{"formula": "amorphous InGaZnO4 with 6.9 OH per nm²", "case": "O atom (bonded to H and C; donating an H bond to O) of intact adsorbed acetic acid, coverage 0.86 per nm²", "xc": "PBEsol ΔSCF on r2SCAN+rVV10 geometries", "remark": "its lab check passed, but had no case like this; one small patch, and a learned potential made the glass; the surface is metastable, as it has a lower form", "E_B(O 1s) (adsorbate-free surface E_vac = 0, calibrated to one experimental line) [eV]": 538.19, "ΔBE(O 1s) vs. the substrate peak [eV]": 3.55}
{"formula": "the gas-phase oxidative addition Ir(EtCp) + H2O → IrH(EtCp)(OH)", "xc": "transition-state theory with Eckart tunneling on ωB97M-V//ωB97X-D3(BJ)", "remark": "this method missed its lab check on rates; needs a change of spin, so may be far slower; overstated, as the saddle lies below the reactants; may be far slower at low pressure; strong spin-orbit coupling is left out", "log10 of the fraction of collisions leading to reaction at 100 °C (singlet path, high-pressure limit)": 0.0, "log10 of the fraction of collisions leading to reaction at 200 °C (singlet path, high-pressure limit)": -0.2, "log10 of the fraction of collisions leading to reaction at 300 °C (singlet path, high-pressure limit)": -0.8, "log10 of the fraction of collisions leading to reaction at 400 °C (singlet path, high-pressure limit)": -1.3}